{"formula": "clean wurtzite ZnO(10-10)", "case": "ordered monolayer of the amine C12H27N (R-NH2 → RNH2*, R = dodecyl), 1-molecule cell, 2.98 molecules/nm²", "xc": "rev-vdW-DF2", "remark": "this kind of calculation missed its lab check; such tilts were far too large", "tilt angle of the tails relative to the surface normal [°]": 59}